Computed values

Calculations on orthorhombic ordered In0.2Al0.8N (Imm2) with GGA-PBEsol yield a polycrystalline shear wave velocity of 4.882 km s⁻¹ and a Debye temperature from elastic constants of 719.9 K.

With PET-MAD-S 1.6 (machine-learned potential), we obtain for CuAu3Ag2In4Sn2 (Amm2) a polycrystalline shear wave velocity of 1.290 km s⁻¹ and a Debye temperature from elastic constants of 154.5 K.

With GGA-PBEsol, we obtain for ScMnC2 (P4/nmm) a polycrystalline shear wave velocity of 4.195 km s⁻¹ and a Debye temperature from elastic constants of 647.0 K.

With r²SCAN, we obtain for tetragonal FeAlGe (P42/mmc) a polycrystalline shear wave velocity of 3.849 km s⁻¹ and a Debye temperature from elastic constants of 522.9 K.

Calculations on tetragonal InAl4Sb2As3 (I-4m2) with r²SCAN yield a polycrystalline shear wave velocity of 2.884 km s⁻¹ and a Debye temperature from elastic constants of 320.1 K.

With r²SCAN, we obtain for In2Al3As4Sb (Imm2) a polycrystalline shear wave velocity of 2.763 km s⁻¹ and a Debye temperature from elastic constants of 307.9 K.

With GGA-PBEsol, we obtain for monoclinic KSnH (P21/m) a polycrystalline shear wave velocity of 1.724 km s⁻¹ and a Debye temperature from elastic constants of 190.9 K.

Calculations on tetragonal Ni12MgSi3 (P4/mmm) with GGA-PBEsol yield a polycrystalline shear wave velocity of 3.504 km s⁻¹ and a Debye temperature from elastic constants of 529.5 K.

With GGA-PBEsol, we obtain for tetragonal V3Re2Al (P4/mmm) a polycrystalline shear wave velocity of 3.185 km s⁻¹ and a Debye temperature from elastic constants of 441.8 K.

With r²SCAN, we obtain for rhombohedral V2WFe2 (R-3m) (remark: doubtful) a polycrystalline shear wave velocity of 3.129 km s⁻¹ and a Debye temperature from elastic constants of 440.0 K.

Calculations on orthorhombic Nb2Rh (Fmmm) with r²SCAN yield a polycrystalline shear wave velocity of 2.363 km s⁻¹ and a Debye temperature from elastic constants of 311.9 K.

Calculations on orthorhombic ScNiC2 (Amm2) with GGA-PBEsol yield a polycrystalline shear wave velocity of 4.531 km s⁻¹ and a Debye temperature from elastic constants of 687.8 K.

Calculations on CuGeSiP3 (Cc) with PET-MAD-S 1.6 (machine-learned potential) yield a polycrystalline shear wave velocity of 3.424 km s⁻¹ and a Debye temperature from elastic constants of 428.8 K.

Calculations on hexagonal VCu3 (P63/mmc) (on the lattice of VPd3) with GGA-PBEsol yield a polycrystalline shear wave velocity of 2.167 km s⁻¹ and a Debye temperature from elastic constants of 297.5 K.

With GGA-PBEsol, we obtain for Sc4ZrFe5 (P4/mmm) a polycrystalline shear wave velocity of 2.955 km s⁻¹ and a Debye temperature from elastic constants of 401.2 K.

Calculations on MnCo4Ni4 (I4/mmm) with r²SCAN yield a polycrystalline shear wave velocity of 3.207 km s⁻¹ and a Debye temperature from elastic constants of 480.4 K.

With GGA-PBEsol, we obtain for triclinic LiCdInTe2Se (P1) (P1 order with 56% unlike pairs) a polycrystalline shear wave velocity of 1.535 km s⁻¹ and a Debye temperature from elastic constants of 163.9 K.

Calculations on CuHg2GaSe3S (Cc) with MACE-MPA-0 (machine-learned potential) yield a polycrystalline shear wave velocity of 1.644 km s⁻¹ and a Debye temperature from elastic constants of 186.4 K.

Calculations on orthorhombic NaMg2InSe4 (Aem2) with PET-MAD-S 1.6+D3(BJ) (machine-learned potential) yield a polycrystalline shear wave velocity of 1.791 km s⁻¹ and a Debye temperature from elastic constants of 198.4 K.

Calculations on monoclinic ordered Rb0.5K0.5C (Cc) with PET-OMAD-S (machine-learned potential) yield a polycrystalline shear wave velocity of 1.461 km s⁻¹ and a Debye temperature from elastic constants of 163.2 K.

With MACE-MPA-0 (machine-learned potential), we obtain for cubic ScCo2Sn (Pm-3m) a polycrystalline shear wave velocity of 2.828 km s⁻¹ and a Debye temperature from elastic constants of 380.9 K.

Calculations on monoclinic LiGe2P3 (Cm) with PET-OMat-S (machine-learned potential) yield a polycrystalline shear wave velocity of 2.677 km s⁻¹ and a Debye temperature from elastic constants of 324.0 K.

With PET-MAD-S 1.6 (machine-learned potential), we obtain for triclinic Nb2W2CN2 (P1) a polycrystalline shear wave velocity of 3.005 km s⁻¹ and a Debye temperature from elastic constants of 442.8 K.

With GGA-PBEsol, we obtain for monoclinic RbGdSeS (P2/m) a polycrystalline shear wave velocity of 2.200 km s⁻¹ and a Debye temperature from elastic constants of 237.5 K.

With EAM (force field), we obtain for tetragonal Ti2TaMo5 (P4/mmm) a polycrystalline shear wave velocity of 3.132 km s⁻¹ and a Debye temperature from elastic constants of 411.5 K.

With GGA-PBEsol, we obtain for ScZnAlSn (Pmmm) a polycrystalline shear wave velocity of 2.780 km s⁻¹ and a Debye temperature from elastic constants of 349.6 K.

With r²SCAN, we obtain for trigonal CaMnF6 (P312) a polycrystalline shear wave velocity of 2.505 km s⁻¹ and a Debye temperature from elastic constants of 350.1 K.

Calculations on Ti2CoCu (I4/mmm) with r²SCAN yield a polycrystalline shear wave velocity of 2.965 km s⁻¹ and a Debye temperature from elastic constants of 412.2 K.

With MACE-MPA-0 (machine-learned potential), we obtain for triclinic In2SnGeTe4 (P1) a polycrystalline shear wave velocity of 1.658 km s⁻¹ and a Debye temperature from elastic constants of 176.7 K.

With GGA-PBEsol, we obtain for orthorhombic RhPd3 (Cmmm) a polycrystalline shear wave velocity of 2.547 km s⁻¹ and a Debye temperature from elastic constants of 351.1 K.

With LDA, we obtain for monoclinic Pb3HgSSe3 (Cm) a polycrystalline shear wave velocity of 1.400 km s⁻¹ and a Debye temperature from elastic constants of 156.1 K.

With r²SCAN, we obtain for trigonal Fe9Al2Ge (P-3m1) a polycrystalline shear wave velocity of 3.122 km s⁻¹ and a Debye temperature from elastic constants of 452.7 K.